{"compound": "monoclinic ZrO2", "space_group": "P2_1/c", "system": "C_O-Ge_Zr, charge +1, spin 1/2, on the O site with 4 Zr at a mean 2.21 Å, about C1 symmetry, nucleus: Zr with 7 O at 2.01 to 2.43 Å, 3.39 Å from the atom with the most spin", "method": "PBEsol on HSE06 geometries", "remark": "this charge is never the stable one; the isotropic part is numerically unsure by about 3 MHz; the isotropic part lacks core polarization", "a_iso(⁹¹Zr) [MHz]": -6.41}